Calculated properties

rev-vdW-DF2 run on (101) surface of low cristobalite (SiO2) carrying 2.4 Me3SiO and 2.4 OH groups per nm², band of the Si-O stretch of O bonded to Hf and Si (mixed with the Hf-O stretch of O bonded to Hf and Si; one mode per cell) at the reacting site after the step O-H* + HfCl4 → O-HfCl3* + HCl, 1.6 nm² surface cell (remark: one of several forms of this termination; the product may have lower forms) finished: average length of the stretching bonds = 1.644 Å
r2SCAN meta-GGA run on hexagonal gallium nitride, B-for-Ga substitution neighboring a Mn-for-Ga substitution (BGa–MnGa), charge -1, C1 symmetry, local vibrational mode: the 6th highest of 7, in a phonon gap (remark: its lab check passed, but had no case like this) finished: harmonic vibrational wavenumber = 460 cm⁻¹, mode wavenumber in the harmonic approximation (defect B as B-10 rather than B-11) = 465 cm⁻¹
HSE06 on r²SCAN geometries run on cubic Si (silicon) (Fd-3m), Se substituting for Si at an undissociated 60° dislocation, Burgers vector 1/2⟨110⟩, line along ⟨110⟩, glide plane (111), core structure: glide set, with a 5/7 ring and its core atoms paired along the line, one defect per 15.4 Å of line (remark: not checked against measurements) finished: most stable charge state at the dislocation core with the Fermi level at mid-gap = 0.00 e, stable q (bulk site, EF − EV = Eg/2) = 1 e, ε(+2/+1) − E_VBM in the bulk = 0.56 eV, ε(+1/0) − E_VBM in the bulk = 0.92 eV
LAK on r²SCAN geometries run on low-density a-InGaZnO4 model with ρ = 4.75 g·cm⁻³, In atom (bonded to 6 O; 3.69 Å from the defect) at an O vacancy (charge +2; the missing O was bonded to 3 In and 1 Ga; nearest metals In at 2.0 Å, In at 2.2 Å, Ga at 2.4 Å, In at 2.8 Å and Zn at 3.6 Å) (remark: such values missed their lab check, which had only other elements; a learned potential made the glass; includes a lasting rearrangement of the glass) finished: C_Q(¹¹⁵In) = -241 MHz
r²SCAN ΔSCF on HSE06 geometries run on a-Al2O3 on a-InGa3Zn2O8, Al atom (bonded to 5 O at 1.80 to 1.99 Å; 3.2 Å from the defect's centre; 0.1 Å into the amorphous InGa3Zn2O8 from the interface) at an O vacancy with added S (charge +2; 1.4 Å into the amorphous InGa3Zn2O8 from the interface) in a stack (remark: atoms' shifts narrowly missed their lab check; one small model of the interface; includes a wider rearrangement of the stack; an unsure alignment; atoms move off their sites; the frozen core made Al's shifts 12% off in test molecules) finished: Al 2p core-level shift relative to the same atom in the defect-free structure = 1.10 eV
r²SCAN+rVV10 run on hydroxylated m-ZrO2(-111) slab carrying 4.5 bridging OH groups per square nanometre, reaction O-Zr(OMe)3* + H2O → O-Zr(OH)(OMe)2* + MeOH (co-reactant's ligand exchange; following O-H* + Zr(OMe)4 → O-Zr(OMe)3* + MeOH; the grafted Zr is bonded to two O of the surface), cell area 1.33 nm² (remark: not checked against measurements) finished: energy of adsorption of the unreacted species (exothermic taken as negative) = -1.15 eV, energy of reaction ΔEr (reactants and products both separated) = 0.14 eV, E(separated products) − E(separated reactants) at the best site found = 0.09 eV, ΔE (separated reactants → adsorbed products, before desorption) = -0.60 eV, volatile by-product desorption energy = 0.74 eV
r²SCAN+rVV10 run on freestanding HfO2 thin film with (111) orientation and 5 cation layers derived from the R3 bulk structure, (hkl) on the 5.1 × 5.1 × 5.1 Å cell, HF coverage of 1 per 44 Å² in-plane cell on each side, faces designated by the polarization before relaxation (remark: not checked against measurements; the film left that phase as it relaxed, and what it became depends on the search) finished: ECoN in cation layer 1 (numbered from the positive face of the polarization) = 6.0, ECoN in cation layer 2 (numbered from the positive face of the polarization) = 6.8, ECoN in cation layer 3 (numbered from the positive face of the polarization) = 6.9, ECoN in cation layer 4 (numbered from the positive face of the polarization) = 6.8, ECoN in cation layer 5 (numbered from the positive face of the polarization) = 6.0
r²SCAN-D4/SMD//B3LYP-D4 with no outer waters run on coordination of the NO3⁻ anion to [Ru(NO3)(H2O)5]⁺ in water to yield neutral [Ru(NO3)2(H2O)4] and release one H2O, ligand, in any protonation state: nitrate (remark: the same calculation in ωB97M-V/SMD missed its lab check; the method's mean absolute error on like measurements is 10.1 log units) finished: log10 K_assoc at T = 25 °C = 5.1
PBEsol on HSE06 geometries run on zinc blende gallium phosphide, Ga antisite on the P site (GaP), charge -1, spin 1/2, about Cs symmetry, nucleus: P with 4 Ga at 2.35 to 2.37 Å, 3.97 Å from the atom with the most spin finished: spin density integrated over the atom's Voronoi cell = 0.032 electrons
HSE06 hybrid DFT run on N vacancy near the interface of pseudomorphic Al0.5Ga0.5N on GaN(0001), 0.9 Å into the GaN from interface 2 (N-face (000-1) GaN against Al0.5Ga0.5N), site bonded to 1 Al + 3 Ga (remark: one site in one model) finished: net spin polarization N↑ − N↓ in charge state +1 = 0.00 μ_B, nearest Ga–Ga spacing across the vacancy for q = +1 = 3.16 Å
r²SCAN+rVV10//rev-vdW-DF2 run on surface reaction SiCl2I2_ads → SiCl2I_ads + I_ads on CoSi2(110), Co/Si termination (remark: the same calculation in rev-vdW-DF2 missed its lab check) finished: transition-state energy relative to the adsorbed reactant = 0.37 eV, TS energy vs. gas-phase reactant = -0.70 eV
HSE06 hybrid DFT run on interstitial Si near the interface of Si4O5N2 on Si(001), 1.6 Å into Si from interface 1, 5 Si bonds at q = +2, 4 Si bonds at q = -1 (remark: one site in one model; the defect moves or rebonds away from this site; this method missed its lab check) finished: isotropic 29Si hyperfine parameter at the most spin-polarized atom in charge state -1 = -12.2 MHz
HSE06 hybrid DFT run on O vacancy in amorphous Ga–Zn–O with a cation ratio Ga:Zn of 2:1, n = 32 electron-trap sites, EF = E_CBM (remark: a learned potential made the glass; not checked against measurements) finished: percentage of sites whose stable charge state is +2 = 9 %
rev-vdW-DF2 run on reaction Rh(acac)(cod)* → Rh(cod)* + acac* on Rh(111) precovered with 5.7 CO per nm², 1.57 nm² cell, acac: acetylacetonate, cod: 1,5-cyclooctadiene (remark: this method missed its lab check on clean surfaces' barriers; DFT didn't follow the whole path; the clean surface's value is doubtful) finished: change in transition-state energy from the clean surface, with both energies relative to the gas = -0.10 eV
HISS run on a Si dangling bond (backed by three O) near the interface of SiO2 on Si(001), 3.1 Å into the amorphous SiO2 from interface 1, total charge 0, reaction: Si• + HCl → Si-Cl + H (remark: one path at one site in one model; not checked against measurements) finished: forward reaction barrier = 0.59 eV, barrier height for the reverse reaction = 1.01 eV, reaction energy = -0.41 eV
DD-RSH-CAM run on monoclinic arsenic triselenide (P2_1/c), Ca-for-As substitution (CaAs), 4e Wyckoff site, 3 Se neighbours, mean distance 2.42 Å finished: d_min(Ca–Se), q = +3 = 2.92 Å, displacement of Ca from the lattice site in charge state +3 = 1.49 Å, d_min(Ca–Se), q = +1 = 2.89 Å, displacement of Ca from the lattice site in charge state +1 = 1.23 Å, d_min(Ca–Se), q = -1 = 2.85 Å, displacement of Ca from the lattice site in charge state -1 = 0.66 Å